FeTeO3F (space group P21/c), (001) surface plane, 18.5 Å film by HSE12s (remark: not the ground state) → calculated bandgap energy 3.3 eV
Cu5NiPt4 (space group C2/m) by hybrid DFT (HSE06) → D(E) averaged from about 0.2 eV below to about 0.2 eV above EF 0.324 states/eV per atom, spin polarization near the Fermi level -18.00 %, maximum local spin moment 1.406 Bohr magnetons
CuNi2Mn (space group I4/mmm), (100) surface plane, 3.6 Å film by PET-OMat-S (machine-learned potential) → γ_surf 2.1 J m⁻²
CdAg2GeSeTe3 (space group Cm), (010) surface plane, 8.8 Å film by DFT (r2SCAN) → γ_surf 0.4 J m⁻²
GaCo2Ir (space group F-43m), (110) surface plane, 4.1 Å film by DFT (r2SCAN) → avg. NN distance rNN 2.469 Å, film thickness t from the outermost nuclear positions 2.610 Å, minimum nearest-neighbour distance 2.428 Å
BiPt9Hf2 (space group P4/mmm), neutral platinum monovacancy (site 1 of 4), 24-atom cell, from the pure elements by hybrid DFT (HSE06) (remark: doubtful: it includes the strain energy of another functional's geometry) → formation energy E_f 0.7 eV
MoWC (space group Pca21), (100) surface plane, 6.0 Å film by BLYP → D(E) averaged from about 0.2 eV below to about 0.2 eV above EF 0.708 states/eV per atom
In3Zr (space group I4/mmm), neutral zirconium monovacancy, 36-atom cell, In-rich by DFT (PBEsol) → formation energy E_f 0.5 eV
stannite CdCu2SiTe4 (space group I-42m), selenium incorporated on the copper sublattice, 1 in 8 by hybrid DFT (HSE06) (remark: doubtful: it includes the strain energy of another functional's geometry) → energy of substitution 2.2 eV
GaPtBa (space group P4/nmm), (100) surface plane, 4.6 Å film by DFT (r2SCAN) → calculated bandgap energy 0.0 eV
VW4Ge2Si8 (space group Fmm2), neutral Ge-on-W antisite (next to 3 Ge and 7 Si), 45-atom cell by hybrid DFT (HSE06) → D(E) averaged from about 0.4 eV below to about 0.4 eV above EF 0.137 states/eV per atom
Pb2GeBr6 (space group P-31m) by vdW-DF3-opt1 → E_f -1.0 eV/atom